Calculations on wurtzite-structure Al$_{0.67}$Sc$_{0.33}$N with 8.33% of its cation sites occupied by Y ((0001) film at -3% biaxial strain, one quasi-random Al28Sc16Y4N48 cell) with DFT-PBEsol (remark: not checked against measurements) yield a low-frequency dielectric constant for E ⊥ c, clamped cell of 10.55 and a static dielectric constant along c at fixed strain of 13.20.